Calculated properties

Task: estimate the HSE06 result for Sr₂CuO₂Cl (R3̄m).
Answer: calculated direct gap Eg^dir 4.28 eV

Q: What does PBEsol give for MoSe2: monolayer MoSe2 with 1 F, 2 Mo, 1 O and 2 H added, structure 4c6a62?
A: The energy difference ΔE with respect to the starting configuration is 1.88 eV.

Q: What does r²SCAN+rVV10 give for Al2SeS2 (R-3m)?
A: The volume per atom is 19.4 Å³ per atom.

Q: What does learned potential, on a structure that it relaxed and DFT didn't give for the RhPd₂AuBe₂ (001) surface (P4/mmm)?
A: The N adsorption energy from a machine-learned potential (geometry optimized with that potential, not DFT) is 1.14 eV, the O adsorption energy from a machine-learned potential (geometry optimized with that potential, not DFT) is 1.58 eV and the adsorption energy of N relative to that of O from a machine-learned potential, on a structure relaxed with that potential rather than DFT is -0.44 eV.

Task: estimate the r²SCAN result for Ir₂AlSi (I4/mmm).
Answer: volumetric mass density 13.70 g cm⁻³, E_coh 6.23 eV/atom and DOS at the Fermi level 0.599 per eV per atom

Q: What does r²SCAN give for Nb-doped WSe₂ (10^20.51 cm⁻³) grown at 1100 °C with an anion share of 0.55?
A: The log10 p (cm^-3) is 20.51, the acceptor ionisation energy is 0.0823 eV, the log₁₀ of the solubility C_sol in cm⁻³ is 21.08 and the supersaturation of the dopant is -0.383 eV.

Q: What does r²SCAN give for the EuHfP₂ (0001) surface (R3̄m)?
A: The r2SCAN dissociative adsorption energy of CH₄ (adjacent fragments) is -0.98 eV.

Task: estimate the r²SCAN result for CsLa₂H₂S₂ (R3̄m).
Answer: heat of formation -1.53 eV/atom

Task: estimate the r²SCAN result for the (010) surface of B33 ZrNi (Cmcm) (no spin).
Answer: γ_surf 1.65 J/m2

Task: estimate the r²SCAN result for silicon (dopant: boron, concentration: 10^18.15 atoms/cm³, growth temperature: 1200 °C) (remark: an upper limit).
Answer: log₁₀ of the charge carried by compensating defects in e per cm³ 12

Q: What does r²SCAN give for SnSi₁₀N₁₂ (I4̄3m)?
A: The magnetization M is 0.00 μ_B/atom.

Q: What does vdW-DF3-opt2 give for BiBrCl₆ (C2)?
A: The magnetization M is 0.00 μ_B/atom.

Task: estimate the r²SCAN result for In(SeO₄)(OH) (P1̄).
Answer: volume per atom 13.4 Å³ per atom

Task: estimate the rev-vdW-DF2 result for SnGeS2 (P21/m).
Answer: volumetric mass density 4.64 g cm⁻³ and energy relative to competing phases 15 meV atom⁻¹

Task: estimate the r²SCAN result for V₃Zn₂Ga₂Al₅ (P4/mmm).
Answer: heat of formation -0.27 eV/atom

Q: What does r²SCAN give for GaAs, doped with 10^16.4 cm⁻³ Mg, grown at 500 °C with anion share 0.2 and 10^−1 bar of hydrogen, annealed at 400 °C?
A: The log10 p (cm^-3) is 16.39 and the supersaturation of the dopant is -0.447 eV.